compound & space group & case & functional & remark & result & experiment \\
\hline
AlB2-type titanium diboride & - & (10$\bar{1}$0) plane strained biaxially by +2.4% & PET-MAD-S 1.6 (machine-learned potential) & without LO-TO splitting & highest zone-center phonon frequency 797 cm⁻¹ & - \\
rhombohedral CdMg$_2$Se$_5$Zn$_2$ & R3m & - & PET-OMat-S (machine-learned potential) & - & formation energy -0.9 eV per atom & - \\
orthorhombic Al$_4$P$_3$Sb & Pmm2 & - & HSE & - & formation energy -0.6 eV per atom & - \\
tetragonal dimanganese phosphide & I4/mcm & applied [001]–[110] shear of +3.6% & HSE & - & lowest optical phonon at the zone centre (negative if imaginary) 221.2 cm⁻¹ & - \\
triclinic BiBr$_3$Cl$_3$HgRb & P1 & - & r²SCAN & - & formation energy -1.2 eV per atom & - \\
tetragonal Nb$_2$ScZn & P4/mmm & - & BEEF-vdW & - & density of states within about 0.2 eV of the Fermi level 1.156 states/eV per atom & - \\
cubic BaNb$_2$O$_6$Pb & Fm$\bar{3}$m & pressurized to 7.5 GPa & AM05 & without LO-TO splitting & highest zone-center phonon frequency 768 cm⁻¹ & - \\
monoclinic Al$_2$InN$_6$Sc$_2$Y & Cm & applied [001]–[010] shear of +4.5% & GGA-PBEsol & - & lowest optical phonon at the zone centre (negative if imaginary) 128.6 cm⁻¹; mean electronic relative permittivity 8.609; long-wavelength refractive index (mean over directions) 2.934 & - \\
monoclinic BiCs$_2$LaS$_4$ & P2/m & - & HSE & - & mean electron effective mass 0.38 electron masses & - \\
rhombohedral CoTa$_2$V$_3$ & R$\bar{3}$m & - & PET-OMat-S (machine-learned potential) & - & elastic constant C44 79.97 GPa; Poisson's ratio (Hill average) 0.322; longitudinal speed of sound in a polycrystal 5.279 km/s; transverse speed of sound in a polycrystal 2.703 km/s; elastic Debye temperature 369.3 K & - \\
trigonal S$_5$Se$_5$Sn$_2$Ti$_3$ & P3m1 & - & HSE06+D3(BJ) & - & formation energy -1.0 eV per atom & - \\
HP-bismuth sesquioxide & - & - & r²SCAN & - & lattice constant a 7.802 Å; lattice constant c 6.085 Å; density 9.648 g/cm³; mean distance to the nearest neighbour 2.122 Å; shortest distance from Bi to its first shell of neighbours 2.117 Å; longest distance from Bi to its first shell of neighbours 2.412 Å & Bi2O3 (α (bismite), P21/c): density = 9.37 g/cm³ (calculated from unit cell, X-ray density) \\